Crystal  Symmetry  System  Functional  Remark  Result
Pd3Pt3Y2  Pmmm  substitutional Zn on the Pt site (site 3 of 3), 1 out of 12  r2SCAN meta-GGA  -  average DOS within approximately ±0.4 eV of the Fermi level 0.479 states/eV per atom
In5N2As3  Imm2  S substituting for As (site 1 of 2), 1 in 9  r2SCAN meta-GGA  -  average DOS within approximately ±0.4 eV of the Fermi level 0.115 states/eV per atom
W2TaN3  P3m1  -  r2SCAN+rVV10  -  average DOS within approximately ±0.4 eV of the Fermi level 0.594 states/eV per atom
Pd7SiAl8  I4/mmm  two solute atoms near each other  HSE06 hybrid DFT  -  average DOS within approximately ±0.4 eV of the Fermi level 0.215 states/eV per atom
Ru4TaHf3  P4/mmm  neutral Ta-site vacancy, calculated in a cell of 32 atoms  SCAN+rVV10  -  average DOS within approximately ±0.4 eV of the Fermi level 0.200 states/eV per atom
Al5Co  I4/mcm  -  r2SCAN meta-GGA  -  average DOS within approximately ±0.4 eV of the Fermi level 0.286 states/eV per atom
CoMn2Ge  F-43m  substitutional Pd on the Co site, 1 out of 8  r2SCAN meta-GGA  doubtful: the cells may be in different spin or electronic states, so their differences needn't come from the stated change  average DOS within approximately ±0.4 eV of the Fermi level 0.531 states/eV per atom; spin polarization near the Fermi level -10.91 %; total magnetic moment per cell 55.66 μ_B; max. atomic spin moment m_s 3.760 μ_B
RuLa2N3  Immm  -  r2SCAN+SOC  -  average DOS within approximately ±0.4 eV of the Fermi level 0.646 states/eV per atom
NiBiO4  I41md  -  r2SCAN meta-GGA  -  average DOS within approximately ±0.4 eV of the Fermi level 0.072 states/eV per atom; spin polarization near the Fermi level 75.28 %; max. atomic spin moment m_s 0.982 μ_B
Zn3AgPt12  P4/mmm  neutral Zn-site vacancy (site 2 of 2), calculated in a cell of 32 atoms  N12  -  average DOS within approximately ±0.4 eV of the Fermi level 0.814 states/eV per atom
Sc4GeS2  P2_1/m  substitutional Al on the Ge site, 1 out of 4  DFT (PBEsol)  -  average DOS within approximately ±0.4 eV of the Fermi level 0.647 states/eV per atom
Sn4AlAg3Sr2  P-4m2  neutral Ag-on-Sn antisite defect (site 1 of 3), calculated in a cell of 30 atoms  DFT (PBEsol)  -  average DOS within approximately ±0.4 eV of the Fermi level 0.306 states/eV per atom
NiCo2TiSi2  Pmn2_1  neutral Ni-on-Ti antisite defect, calculated in a cell of 24 atoms  TM  -  average DOS within approximately ±0.4 eV of the Fermi level 0.701 states/eV per atom
Au8Ca3Si3  P-1  neutral Si-site vacancy (5-fold site), calculated in a cell of 28 atoms  r2SCAN meta-GGA  -  average DOS within approximately ±0.4 eV of the Fermi level 0.325 states/eV per atom
GaCr2C MAX phase  P6_3/mmc  -  r2SCAN+rVV10  -  average DOS within approximately ±0.4 eV of the Fermi level 0.802 states/eV per atom
Be6Nb8V  Pm  far pair  HSE06 hybrid DFT  -  average DOS within approximately ±0.4 eV of the Fermi level 0.766 states/eV per atom